the dissociation step *SiF₂CH₃ → *CH₃ + *SiF₂ on the (111) facet of Ir was studied in RPBE//rev-vdW-DF2 (remark: not checked against measurements), where its reaction energy with each species adsorbed separately equals -0.14 eV.
the decomposition of SiF₃N(CH₃)₂* to N(CH₃)₂* + SiF₃* on the Si-terminated (10-11) facet of hexagonal-phase MoSi₂ was studied in rev-vdW-DF2 (remark: not checked against measurements), where its reaction energy with each species adsorbed separately equals -0.54 eV.
The reaction RuCp2 → Ru(C5H5)* + C5H5* (RuCp2 = bis(cyclopentadienyl)ruthenium) on a-Al₂O₃ (7.2 OH/nm²) (1.11 nm² cell) was studied in rev-vdW-DF2//r2SCAN+rVV10 (remark: not checked against measurements; one patch of a glass that a learned potential made; the slab has a lower form), where its ΔE, separated reactants → adsorbed products, annealed surface equals 2.02 eV.
the dissociation step *CCHCHCCCH₂CH₂CO → *CCH₂CH₂CO + *CCHCHC on the (0001) facet of Ru was studied in rev-vdW-DF2 (remark: not checked against measurements), where its reaction energy with each species adsorbed separately equals -0.65 eV.
Within rev-vdW-DF2, BBB(a) → B2(a) + B(a) on IrAl(110)-Al/Ir (remark: not checked against measurements) is found to have a reaction energy with each species adsorbed separately of 0.25 eV.
the reaction Rh(C2H5)(CO)2* → Rh(CO)2* + C2H5* on Rh(111) was studied in RPBE//rev-vdW-DF2 (remark: this method puts whole depositions too far uphill), where its reaction energy with each species adsorbed separately equals 0.19 eV.
Within r2SCAN+rVV10//rev-vdW-DF2, the splitting of surface-bound Ta(NH₃)Br₂ into surface-bound TaBr₂ and NH₃ on the nitrogen-terminated (10-11) face of the epsilon phase of TaN (remark: this method puts whole depositions too far uphill) is found to have a reaction energy with each species adsorbed separately of -0.39 eV.
The reaction O-[C3H9Si]* + Hf(OtBu)4 → O-Hf(OtBu)3* + [C3H9Si]OtBu (Hf(OtBu)4 = tetrakis(tert-butoxo)hafnium) at a full inhibitor layer of (dimethylamino)trimethylsilane (bound by SiMe3(NMe2) + H* → SiC3H9* + C2H7N; 2.5 per nm²), less one molecule per cell, on a-HfO₂ (6.7 OH/nm²) (1.19 nm² cell) was studied in HSE06-D3(BJ)//r2SCAN+rVV10 (remark: not checked against measurements; one patch of a glass that a learned potential made; the separated products may be too high), where its ΔE_r for non-interacting reactants going to non-interacting products equals -0.43 eV.
Within r2SCAN+rVV10//rev-vdW-DF2, the reaction CuCl* + Zn* → ZnCl* + Cu* on Cu(111) (remark: this method puts whole depositions too far uphill) is found to have a reaction energy with each species adsorbed separately of -0.07 eV.
Within optB88-vdW//rev-vdW-DF2, the reaction NiO(acac)* → NiO* + acac* on Ni(111) (acac: acetylacetonate) (remark: this method puts whole depositions too far uphill) is found to have a reaction energy with each species adsorbed separately of 0.71 eV.
The reaction SiH2Cl* → SiHCl* + H* (decomposition of an adsorbed fragment; the group's H moves to a surface Ge atom that is three or more bonds from its site, and its Si atom bonds to a surface Ge atom that is three or more bonds from its site) at the two atoms of one dimer (Ge-SiH2Cl and Ge-Cl) on Ge-terminated Si(001)-(2×1), clean apart from the reaction site, with Ge as the top atomic layer (2.36 nm² cell) was studied in rev-vdW-DF2//r2SCAN+rVV10 (remark: not checked against measurements; a state with two lone dangling bonds may have a lower, spin-polarized form; other bonds change too), where its ΔE_rxn equals 1.48 eV.
The reaction Si-C + H2S → Si-SH + H-C of one molecule with one Si-C bond in non-crystalline SiCN hydrogenated to 39 at.% H (cell formula Si₃₆N₂₂C₂₈H₅₄) (at one 1.9 Å bond picked as typical, with the attacked Si bonded to 1 N and 3 C, and the leaving C to 1 H and 3 Si at angles of 104°, 110° and 121° to the bond) was studied in PBE0-D3(BJ) on r2SCAN+rVV10 geometries (remark: the same calculation in r2SCAN+rVV10 missed its lab check on reaction energies; the glass is a bond-switching model), where its reaction energy ΔE referenced to the isolated molecule and the bare glass, negative if favorable equals 1.85 eV.
the elementary step C₂H₄* + * → CH₂CH* + H* on Mo(111) was studied in r2SCAN+rVV10//rev-vdW-DF2 (remark: not checked against measurements), where its reaction energy with each species adsorbed separately equals -0.12 eV.
Within optB88-vdW//rev-vdW-DF2, the elementary step H₂O* + * → OH* + H* on Pt(111) (remark: not checked against measurements) is found to have a reaction energy with each species adsorbed separately of 0.66 eV.
the reaction Al(N(CH3)2)(CH3)* → Al(N(CH3)2)* + CH3* on W(110) was studied in rev-vdW-DF2 (remark: this method puts whole depositions too far uphill), where its reaction energy with each species adsorbed separately equals -0.16 eV.
MoO(NH₃)Cl₂* → MoO(NH₂)Cl₂* + H* on the Mo/N-terminated β-Mo₂N(001) surface was studied in r2SCAN+rVV10//rev-vdW-DF2 (remark: this method puts whole depositions too far uphill), where its reaction energy with each species adsorbed separately equals -1.09 eV.
Within rev-vdW-DF2, the reaction AlH(N(CH3)2)* → Al(N(CH3)2)* + H* on Al-terminated θ-CuAl2(001) (remark: this method puts whole depositions too far uphill) is found to have a reaction energy with each species adsorbed separately of 0.46 eV.
CH₃N(CH₂)CH₃(a) → CH₃N(CH₂)CH₂(a) + H(a) on RhAl(110)-Al/Rh was studied in r2SCAN+rVV10//rev-vdW-DF2 (remark: not checked against measurements), where its reaction energy with each species adsorbed separately equals -0.10 eV.
The reaction O-H* + (O)2Si(OEt)2* → (O)3Si(OEt)* + EtOH (later ligand exchange; following O-H* + Si(OEt)4 → O-Si(OEt)3* + EtOH and then O-H* + O-Si(OEt)3* → (O)2Si(OEt)2* + EtOH; the grafted Si is bonded to two O of the surface) on a-SiO₂ with 4.1 OH/nm² (1.45 nm² cell) was studied in r2SCAN+rVV10 (remark: not checked against measurements; may be largely strain; one patch of a glass that a learned potential made), where its reaction energy with products at infinite separation equals 1.75 eV, its reaction energy to the adsorbed products, before desorption equals 0.94 eV and its product desorption energy equals 0.81 eV.
The reaction Ru(PhEt)(Et-chd) → Ru(PhEt)* + Et-chd (Ru(PhEt)(Et-chd) = (1-ethyl-1,4-cyclohexadiene)(ethylbenzene)ruthenium) at a full inhibitor layer of acetic acid (bound by AcOH + NH2* → C2H3O2* + NH3; 4.3 per nm²) on a-Si₃N₄ with 4.3 NH₂/nm² and 4.3 NH/nm² (1.16 nm² cell) was studied in optB88-vdW//r2SCAN+rVV10 (remark: not checked against measurements; a spectator ligand has slipped on or left its metal; its edge-sharing tetrahedra may be unusually reactive; one patch of a glass that a learned potential made; the separated products may be too high; the slab has a lower form), where its ΔE_r for non-interacting reactants going to non-interacting products equals 1.96 eV.
Within r2SCAN+rVV10//rev-vdW-DF2, CH₂OH(a) → HCHO(a) + H(a) on NiAl(110)-Al/Ni (remark: not checked against measurements) is found to have a reaction energy with each species adsorbed separately of -0.54 eV.
The reaction Cl* + H* → HCl(g) (recombinative desorption) at neighbouring atoms of two dimers in one row (Si-Cl and Si-H) on otherwise clean Si(001)-2×1 having one C atom as dimer partner of the first atom (2.36 nm² cell) was studied in r2SCAN+rVV10 (remark: not checked against measurements), where its reaction energy with products at infinite separation equals 2.57 eV.
the reaction H2O* + O* → 2 OH* on Si-terminated TaSi2(10-12) was studied in rev-vdW-DF2 (remark: not checked against measurements; the surface itself rearranges), where its reaction energy with each species adsorbed separately equals -0.31 eV.
Within optB88-vdW//rev-vdW-DF2, the splitting of adsorbed cyclo[C(CH₂CH₃)(SiH₂)CHCHCHCH] into surface-bound ethylcyclopentadienyl and SiH₂ on the nickel-terminated (100) face of δ-phase Ni₂Si (lattice constants b < a < c) (remark: not checked against measurements) is found to have a reaction energy with each species adsorbed separately of -0.13 eV.